First-principles data

formula	system	theory	remark	length of the breaking Mo-Cl bond in the transition state [Å]	Cl···Al distance in the TS geometry (bond making) [Å]	modulus of the imaginary harmonic frequency of the transition structure on a rigid slab [cm-1]	zero-point energy correction to the forward activation energy [eV]
MoCl4* + Al* → MoCl3* + AlCl* on Mo(110) (14.3 Al/nm² precoverage)	in-plane cell area 1.12 nm²	rev-vdW-DF2	the barrier may be too low, as DFT didn't follow the whole path	3.23	2.23	94	-0.02